DFT results

* Bi3In3S2Se2Te5 (Cm, no. 8): rVV10 volume 31.5 A^3/atom